First-principles data

Br1 F4 Fe1 Hg1 (C2/m, no. 12); HSE06 hybrid DFT; theoretical minimum direct band gap 3.10 eV; theoretical band gap with SOC 3.02 eV
NpSnCl5 (P21/m); HSE06 hybrid DFT; theoretical minimum direct band gap 3.01 eV
I8 Rb1 Tl2 U1 (P-1, no. 2); r2SCAN+U; theoretical minimum direct band gap 0.44 eV; theoretical band gap with SOC 0.39 eV
C24H22Cl2N4O6 (P-1); r2SCAN+rVV10; theoretical minimum direct band gap 1.65 eV
P1 Se4 Y1 (P21/c, no. 14); r2SCAN+rVV10; theoretical minimum direct band gap 1.50 eV
Cu2 F9 Ni1 Rb3 (C2, no. 5); r2SCAN+U; theoretical minimum direct band gap 2.55 eV
Fe1 Ir1 Li4 O6 (C2, no. 5); HSE06 hybrid DFT; theoretical minimum direct band gap 1.54 eV
Cu2 Ni1 P1 S4 (I-4, no. 82); HSE06 hybrid DFT; theoretical minimum direct band gap 1.73 eV
C15H17NO3 (P21, no. 4); HSE06 hybrid DFT; theoretical minimum direct band gap 5.31 eV; theoretical band gap with SOC 5.31 eV
Fr3 I1 O1 (P63/mmc, no. 194); HSE06 hybrid DFT; theoretical minimum direct band gap 2.48 eV; theoretical band gap with SOC 2.35 eV; theoretical minimum vertical band gap in the presence of SOC 2.44 eV
Li4MnTiO6 (C2); HSE06 hybrid DFT; theoretical minimum direct band gap 4.29 eV
Br2 Te2 Tl2 U1 (P-1, no. 2); r2SCAN+rVV10; theoretical minimum direct band gap 0.81 eV; theoretical band gap with SOC 0.56 eV